Computed values

- Hg2Zn4S3Se3 (space group P3m1): GLLB-SC m_e* 0.10 m_0
- ζ′-Au5Sn, +3% shear strain between [0001] and [1-100]: MS-PBEl DOS near E_F (about ±0.2 eV) 0.267 states/eV per atom, shear stress 1.046 GPa
- YCd2Ga2 (space group I4/mmm): PET-OMat-S (machine-learned potential) atomic volume 22.4 Å³/atom
- BaTl2Se2O8 (space group R-3m), +5.4% shear strain between [0001] and [11-20]: DFT-PBEsol strain-induced change in total energy 1.843 meV atom⁻¹, shear stress 0.640 GPa
- Ga2Al2SbAs3 (space group P3m1): DFT-r2SCAN calculated energy gap 0.41 eV
- tetragonal SrHfO3, +0.75% uniaxial strain along [110]: DFT-r2SCAN atomic volume 13.7 Å³/atom
- Ba6InBiSb (space group P-6): DFT-PBEsol atomic volume 42.0 Å³/atom
- IrSi2 (space group Fm-3m): DFT-PBEsol bulk modulus K 197 GPa